Calculated properties

crystal & symmetry & case & method & Drude plasma energy ħω_p [eV] \\
\hline
Ga$_8$Se & I4/mmm & wavelength: 555, thickness: 200 & PBEsol, from the optical spectrum & 7.72 \\
Au6Hg5 & P63/mcm & - & r2SCAN, from the optical spectrum & 4.99 \\